Compound; Case; Functional; Remark; Result
the second transition state in the aqueous cleavage of the Si-O bond of Si(OSiH3)2F-OSiH3 (a cluster model of SiO2) by F⁻ with NH4⁺; "3 further explicit waters, etchant at 1 mol/L, its parts already together, associative path; at this point: Si-O forms"; B3LYP-D4/C-PCM; -; "r(Si–O_leaving) 1.720 angstrom; magnitude of the unstable-mode frequency 61 1/cm; d(Si–O) of the forming bond 2.943 angstrom; bond angle between the attacking and departing groups 89 deg"
an isolated pair of neutral Xe and Ba atoms; lowest electronic state found, the interaction energy over the bare nuclei's repulsion; scalar-relativistic r2SCAN; not checked against measurements; "V(r)/[Z₁Z₂e²/(4πε₀r)] at a separation of 0.35 Å 0.0855; V(r)/[Z₁Z₂e²/(4πε₀r)] at a separation of 0.4 Å 0.0677; V(r)/[Z₁Z₂e²/(4πε₀r)] at a separation of 0.45 Å 0.0545; V(r)/[Z₁Z₂e²/(4πε₀r)] at a separation of 0.5 Å 0.0440; V(r)/[Z₁Z₂e²/(4πε₀r)] at a separation of 0.6 Å 0.0290; V(r)/[Z₁Z₂e²/(4πε₀r)] at a separation of 0.7 Å 0.0206"